{"formula": "Al", "sg": "I4/mmm", "case": "V substituting for Al, 1 in 36", "xc": "r²SCAN-L", "density of electronic states g(E) within roughly 0.4 eV on either side of the Fermi level [states/eV per atom]": 0.426}
{"formula": "AuMoTi2", "sg": "P4/mmm, #123", "xc": "HISS", "density of electronic states g(E) within roughly 0.4 eV on either side of the Fermi level [states/eV per atom]": 0.537}
{"formula": "VO(100) surface", "sg": "P4/nmm, #129", "case": "9.8 Å film", "xc": "HSE", "density of electronic states g(E) within roughly 0.2 eV on either side of the Fermi level [states/eV per atom]": 0.088}
{"formula": "Nb5Ba2O9", "sg": "P4/mmm, #123", "case": "Na(Ba), 1 in 4", "xc": "r²SCAN", "substitutional energy [eV]": 2.22}